[r2SCAN+rVV10] PON9(001) slab [P21/c]: specific surface energy = 0.16 J/m2
[r²SCAN] V4Bi6BaO20(001) slab [P-1]: specific surface energy = 0.44 J/m2
[r²SCAN] V3C(11-22) slab [P6322]: specific surface energy = 3.02 J/m2
[r2SCAN+rVV10] Se2I2 [Aea2], (211) surface: specific surface energy = 0.20 J/m2